Simulation summary

Measurements on InSe (phase not stated) find a band gap of 1.26 eV (bulk). Calculations on InSe [Pnnm] with r2SCAN+D4 yield a calculated band gap Eg of 1.1 eV.

Calculations on AlGaSSe2 [Pmm2] (superlattice period 2 + 2) with RS-DDH yield a calculated band gap Eg of 3.5 eV.

With MS-PBEl, we obtain for ordered Zr0.5Ti0.5PtSi2 [Amm2] (superlattice period 1 + 1) a density of states N(E) averaged over approximately EF ± 0.4 eV of 0.291 states/eV per atom.

With PET-OMat-S (machine-learned potential), we obtain for HfZrTiAlN [Pmma] (superlattice period 2 + 2) a cell volume per atom of 16 Å³/atom.

In the lab, TaSe2 (phase not stated) shows a band gap of 0 eV (a metal, no gap). Calculations on 1T-TaSe2 with HSE06+D3(BJ) yield a calculated band gap Eg of 0.0 eV.

With DFT-PBEsol, we obtain for Co4NiPt [P2_1/m] (superlattice period 4 + 4) a magnetic moment per atom of 1.3 Bohr magnetons per atom.

With PBEsol+DMFT, we obtain for Zr4MnFe3 [P4/mmm] a largest long-lived d-shell local moment in the paramagnetic state of 0.510 Bohr magnetons, a largest instantaneous d-shell moment m_inst of 1.920 Bohr magnetons and a m*/m_band of 1.455.

With SCAN, we obtain for AgAuAl2 [Pm] (superlattice period 1 + 1) (remark: doubtful: it includes the strain energy of another functional's geometry) a ΔEf of -0.4 eV atom⁻¹.

Calculations on ordered Na2Si0.5Ge0.5O3 [Cm] (superlattice period 1 + 1) with MACE-MPA-0 (machine-learned potential) yield a Hill-averaged shear modulus GH of 30.72 GPa, a Young's modulus (Voigt–Reuss–Hill average) of 78.42 GPa, a frequency of the highest optical mode at Γ in the computed cell of 950.8 cm^-1, a polycrystalline Poisson's ratio ν (Hill average) of 0.277, a polycrystalline longitudinal sound velocity of 5.886 km s⁻¹ and a shear sound speed (polycrystalline) of 3.271 km s⁻¹.

With DFT-r2SCAN, we obtain for ordered Li0.5Na0.5NbSe3 [Amm2] a cell volume per atom of 34 Å³/atom.

With DFT-PBEsol, we obtain for InBiSe2 [R-3m] a calculated band gap Eg of 0.0 eV.

With DFT-PBEsol, we obtain for LaYTa2O8 [Cm] (superlattice period 2 + 2) a ΔEf of -3.3 eV atom⁻¹.

With DFT-PBEsol, we obtain for Ti6HfAl [P-6m2] (1 + 1 superlattice) a cell volume per atom of 17 Å³/atom.

Calculations on CsAuCl4 [C2/c] with DFT-HSE06 yield a cell volume per atom of 35 Å³/atom.

With DFT-r2SCAN, we obtain for Sc8FeRuCo2 [P2_12_12] (superlattice period 2 + 2) an avg. distance from Fe to its 10 NNs of 2.727 Å.

Calculations on Lu3InC [Pm-3m] with mBEEF (remark: doubtful: it includes the strain energy of another functional's geometry) yield a ΔEf of -0.6 eV atom⁻¹.

Calculations on ScCo2AlGa [Cmmm] (superlattice period 1 + 1) with PET-OMat-S (machine-learned potential) yield a compression modulus of 116 GPa.

Calculations on LaPtGe2 [Cmcm] with DFT-PBEsol yield a density of states N(E) averaged over approximately EF ± 0.4 eV of 0.382 states/eV per atom.

Calculations on FeCo4Pt [Amm2] with DFT-PBEsol yield a cell volume per atom of 11 Å³/atom.

Calculations on LaYFe2C4 [P1] (superlattice period 1 + 1) with DFT-r2SCAN yield a density of states N(E) averaged over approximately EF ± 0.4 eV of 0.399 states/eV per atom, a spin polarisation near the Fermi level of -45.55 % and a largest atomic spin magnetic moment of 1.730 Bohr magnetons.

When SiC (P63mc) is measured, a = 3.081, c = 5.039 Å (α, wurtzite) and the density is 3.2 g/cm³ (2H wurtzite, single crystal, X-ray density, X-ray diffraction). With DFT-r2SCAN, we obtain for 2H-SiC [P63mc] a lattice constant a of 3.074 Å, a lattice parameter c of 5.047 Å, a volumetric mass density of 3.223 g/cm3, an average nearest-neighbor distance of 1.882 Å and an avg. distance from Si to its 4 NNs of 1.886 Å.

Calculations on ordered Cd0.5Hg0.5O [Pmma] (superlattice period 1 + 1) with DFT-PBEsol yield a density of states N(E) averaged over approximately EF ± 0.4 eV of 0.180 states/eV per atom.

Calculations on PbZr3 [I4/mmm] with LAK yield a density of states N(E) averaged over approximately EF ± 0.4 eV of 0.926 states/eV per atom.

Calculations on B27 TiSi with SCAN yield a density of states N(E) averaged over approximately EF ± 0.4 eV of 0.371 states/eV per atom.

Calculations on MnFeIr4Co2 [Pmmm] (superlattice period 1 + 1) with mBEEF yield a calculated band gap Eg of 0.0 eV.

With vdW-DF2, we obtain for BaCuAs [P6_3/mmc] a calculated band gap Eg of 0.0 eV.

With DFT-PBEsol, we obtain for FeCo2Zn [Fm-3m] a density of states N(E) averaged over approximately EF ± 0.4 eV of 0.765 states/eV per atom, a spin polarisation near the Fermi level of -28.82 %, a largest atomic spin magnetic moment of 2.579 Bohr magnetons, a MCA energy (positive for easy-axis anisotropy) of 0.000 meV atom⁻¹, a magneto-crystalline anisotropy energy (MAE) per volume (positive values favour an easy axis) of 0.000 MJ/m³ and an orbital magnetic moment μL of the most magnetic species of 0.049 Bohr magnetons.

With PET-OMAD-S (machine-learned potential), we obtain for Ti4ZnGaN2 [P-3m1] (superlattice period 2 + 2) a cell volume per atom of 13 Å³/atom.

Calculations on ordered In0.5Ga0.5As0.25P0.25Sb0.5 [P2] (superlattice period 1 + 1) with DFT-PBEsol yield a ΔEf of -0.1 eV atom⁻¹.

With DFT-HSE06, we obtain for GeHfO3 [R3m] a calculated band gap Eg of 4.8 eV.

Calculations on NdReGe [P4/nmm] with PET-OMat-S (machine-learned potential) yield a frequency of the highest optical mode at Γ in the computed cell of 219.6 cm^-1.

Calculations on MoAs [I4_1md] with LAK yield a density of states N(E) averaged over approximately EF ± 0.4 eV of 0.613 states/eV per atom.